First-principles data

Formula; Symmetry; System; Method; Remark; Result
BiCsSTe; R3m; -; GAM; -; computed energy gap 1.25 eV
AlFeMnW; F-43m; ε_biax = +2% in the (001) plane; GGA-PBEsol; -; softest optical mode frequency at q = 0 (negative if unstable) 169.5 cm⁻¹
WSi; P4/nmm; -1% uniaxial strain along [100]; PET-OMAD-S (machine-learned potential); -; "elastic strain energy 0.924 meV atom⁻¹; uniaxial tensile stress (negative in compression) -2.131 GPa"
CdAu; Pnma; -; r²SCAN; -; N(E) within ~0.2 eV of EF 0.269 states/eV per atom
YScAg4; C2/m; -; HSE; without LO-TO splitting; highest Γ-point phonon frequency 221 cm⁻¹
Al7Pt; P2/m; -; r²SCAN; -; computed energy gap 0.00 eV
MoTa; Cmme; -; HSE; -; V/N 16.6 Å³/atom
Al5RhW4; P4/m; -; r²SCAN; -; V/N 14.8 Å³/atom